Simulation summary

Sr3Pd2Sn3 (C2/m), (0 1 0) facet, 7.0 Å slab | PBEsol | density of states within about 0.2 eV of the Fermi energy 0.638 states/eV per atom
BaAuIn2Ge (I4mm) | r²SCAN | density of states within about 0.2 eV of the Fermi energy 0.290 states/eV per atom